cubic ceric oxide (-0.8% biaxial strain in the (001) plane) was studied in optB88-vdW, where its energy relative to the unstrained cell equals 1.810 meV/atom and its mean in-plane stress, positive in tension equals -2.636 GPa.
Within TM, AgCd<sub>2</sub>AlTe<sub>4</sub> (I-42m, tetragonal) (+3% biaxial strain in the (001) plane, other dimensions held) is found to have an energy relative to the unstrained cell of 15.21 meV/atom and a mean in-plane stress, positive in tension of 2.497 GPa.
GeSi<sub>3</sub> (P-4m2, tetragonal) (+2.4% uniaxial strain along [100]) was studied in PET-MAD-S 1.6 (machine-learned potential), where its energy relative to the unstrained cell equals 4.493 meV/atom and its uniaxial stress, positive in tension equals 2.968 GPa.
Within PET-OMAD-S+D3(BJ) (machine-learned potential), Rb<sub>2</sub>NaInI<sub>4</sub> (P2/m, monoclinic) (-0.75% biaxial strain in the (100) plane) is found to have an energy relative to the unstrained cell of 0.191 meV/atom and a mean in-plane stress, positive in tension of -0.106 GPa.
InGa3P4 (P3m1) (-3.6% biaxial strain in the (10-10) plane) was studied in PET-OMat-S (machine-learned potential), where its energy relative to the unstrained cell equals 28.16 meV/atom and its mean in-plane stress, positive in tension equals -5.839 GPa.
Within PBEsol, Sr2AlNbO6 (I4/m) (-1.2% uniaxial strain along [110]) is found to have an energy relative to the unstrained cell of 1.347 meV/atom and a uniaxial stress, positive in tension of -3.098 GPa.
Within MEAM (force field), L12 TiPd<sub>3</sub> (-1.5% biaxial strain in the (111) plane) is found to have an energy relative to the unstrained cell of 6.549 meV/atom and a mean in-plane stress, positive in tension of -4.880 GPa.
Within HISS, GeSi5C2 (Pmm2) (+3.6% uniaxial strain along [100]) is found to have an energy relative to the unstrained cell of 14.70 meV/atom and a uniaxial stress, positive in tension of 8.762 GPa.
Within PBEsol, In<sub>2</sub>Ga<sub>3</sub>NAs<sub>4</sub> (R3m, rhombohedral) (+1% biaxial strain in the (0001) plane) is found to have an energy relative to the unstrained cell of 1.992 meV/atom and a mean in-plane stress, positive in tension of 1.407 GPa.
Within r2SCAN, CsRb<sub>3</sub>K<sub>2</sub>As<sub>2</sub> (P3m1, trigonal) (-2% uniaxial strain along [0001]) is found to have an energy relative to the unstrained cell of 1.299 meV/atom and a uniaxial stress, positive in tension of -0.519 GPa.
calcium fluorotitanate (Fm-3m, cubic) (+2% uniaxial strain along [110], other dimensions held) was studied in PBEsol, where its energy relative to the unstrained cell equals 1.998 meV/atom and its uniaxial stress, positive in tension equals 1.801 GPa.
CoPd<sub>3</sub> (P4/mmm, tetragonal) (-1% biaxial strain in the (001) plane) was studied in MEAM (force field), where its energy relative to the unstrained cell equals 2.329 meV/atom and its mean in-plane stress, positive in tension equals -2.750 GPa.
Within PBEsol, spinel ZnGa2O4 (Fd-3m) (-1.5% uniaxial strain along [111], other dimensions held) is found to have an energy relative to the unstrained cell of 2.470 meV/atom and a uniaxial stress, positive in tension of -5.129 GPa.
Within PET-MAD-S 1.6+D3(BJ) (machine-learned potential), Bi<sub>2</sub>Sb<sub>2</sub>S<sub>3</sub>Te<sub>3</sub> (R-3m, rhombohedral) (+4.5% shear strain between [1-100] and [0001]) is found to have an energy relative to the unstrained cell of 3.818 meV/atom and a shear stress of 0.929 GPa.
Within r2SCAN, KLi2F3 (Immm) (+1.6% biaxial strain in the (010) plane) is found to have an energy relative to the unstrained cell of 1.565 meV/atom and a mean in-plane stress, positive in tension of 1.327 GPa.
Within LDA, Bi<sub>4</sub>Sb<sub>2</sub>S<sub>3</sub> (P-3m1, trigonal) (+2.25% biaxial strain in the (0001) plane) is found to have an energy relative to the unstrained cell of 7.705 meV/atom and a mean in-plane stress, positive in tension of 2.079 GPa.